## NiHf2Sb in P2_1/m, #11
r²SCAN results
magnetisation μ_0M: 0.038 T
spin polarization at E_F: 17 %

## VBeF5 in C2/c, #15
r²SCAN+U results
average volume per atom: 12.0 Å^3/atom